DFT results

| crystal | case | theory | remark | minimum Pb–As interatomic distance in charge state 0 [Å] | displacement of Pb from the lattice site in charge state 0 [Å] |
|---|---|---|---|---|---|
| zinc blende AsB | Pb_B | DD-RSH-CAM | this charge state isn't settled | 2.46 | 0.09 |